Calculated properties

4H-SiC, Ni-for-Si substitution (NiSi), in its lowest form at each charge / HSE06 (remark: it may have changed its form; not checked against measurements) / (0/-1) charge transition level above the VBM at +2% biaxial strain in the (001) plane: 0.791 eV
CaAuBi (P6₃mc, hexagonal), r2SCAN structure / PBEsol (remark: without dispersion, so weakly bound layers or chains may lie too far apart) / ballistic conductance per unit area across the (0001) plane: 0.0547 ×10¹⁵ S/m² / ballistic conductance per unit area across the (101̄0) plane: 0.0758 ×10¹⁵ S/m² / ballistic conductance per unit area across the (112̄0) plane: 0.0757 ×10¹⁵ S/m² / ballistic conductance per unit area across the (101̄1) plane: 0.0718 ×10¹⁵ S/m²
a-Si₃N₄ with an areal density of 4.3 per nm² for NH₂ and 4.3 per nm² for NH, reaction N-H* + HfCp(NMe2)3 → N-Hf(C5H5)(NMe2)2* + HNMe2 (HfCp(NMe2)3 = (cyclopentadienyl)tris(dimethylamido)hafnium) at a full inhibitor layer of butanal (bound by butanal → C4H8O*; 0.9 per nm²), 1.16 nm² cell, gas at 10 Pa / transition-state theory on r2SCAN+rVV10 (remark: not checked against measurements; its edge-sharing tetrahedra may be unusually reactive; one patch of a glass that a learned potential made; the slab has a lower form; with estimated vibrations) / log10 of the net turnover frequency in s⁻¹ at 150 °C, neglecting competing reactions: 0.4 / log10 of the net turnover frequency in s⁻¹ at 250 °C, neglecting competing reactions: -0.5 / log10 of the net turnover frequency in s⁻¹ at 350 °C, neglecting competing reactions: -1.1
Σ5 (210)[001] symmetric tilt CSL boundary in L1₂ Al₃Sc with Al substituted by Ag, substituting for Al 1.9 Å from the boundary plane, one solute atom per 1.12 nm² / r2SCAN (remark: not checked against measurements) / solute segregation energy, referenced to a substitutional site in bulk Al₃Sc (negative values favour segregation): -0.27 eV